[MS-B86bl] TaW3Mo4 (Immm) (remark: doubtful: it includes the strain energy of another functional's geometry): formation energy = -0.06 eV/atom
[HSE06] BaMg8Al4 intermetallic (I4/mmm): density of states within about 0.4 eV of the Fermi level = 0.336 states/eV per atom
[EAM (force field)] TaPd intermetallic (P4/nmm), (100) facet, 6.6 Å film: surface energy = 2.00 J/m2
[LDA] Ba3Pb5 intermetallic (Cmcm), gallium replacing lead (GaPb) (11-fold site), 1 in 20 (remark: doubtful: it includes the strain energy of another functional's geometry): substitution energy = 0.30 eV
[HSE12s] Ni6Ge2Si (P-62m), (10-10) surface, 22.2 Å film: calculated band gap = 0.00 eV
[HISS] Sc4PdPt17Bi2 intermetallic (I4mm): density of states within about 0.4 eV of the Fermi level = 0.379 states/eV per atom
[HSE06] Ba3Sr3Ca intermetallic (P63/m): density of states within about 0.4 eV of the Fermi level = 1.238 states/eV per atom
[rMS-RPBEl] Mn2GeBr6 (C2/m), sheet, 1 layer: ionization energy = 6.19 eV
[r2SCAN+rVV10] potassium hexachloromanganate(II) (K4MnCl6) (Im-3m), sulfur replacing chlorine (SCl), 1 in 18: net spin moment of the cell = 14 μB, largest spin moment on one atom = 4.563 μB
[r2SCAN+SOC] B11 TiAu (P4/nmm), Hf substituting for Au, 1 in 16: density of states within about 0.4 eV of the Fermi level = 0.668 states/eV per atom
[r2SCAN+D3(BJ)] zircon-type lutetium vanadate (I41/amd), bromine replacing oxygen (Br_{O}), 1 in 24: net spin moment of the cell = 1 μB, largest spin moment on one atom = 0.742 μB
[r²SCAN] ordered Cs0.5Rb0.5AuO (Immm): volume = 25.6 Å³/atom
[r²SCAN] cesium bismuth chloride (Cs2BiCl5) (I4mm), neutral bismuth vacancy (VBi), 32-atom cell, from the pure elements: formation energy = 5.27 eV
[PBEsol] V2Ni13 intermetallic (P-1), (001) facet, 12.3 Å film: work function = 4.77 eV
[HSE12] ordered Ga0.8Al0.2P0.8As0.2 (I-4m2): calculated smallest direct gap = 2.374 eV, hole mass (harmonic mean over directions) = 0.244 m_e
[WC] BaAg5Ga2 intermetallic (Immm), (010) facet, 11.3 Å film: work function = 3.32 eV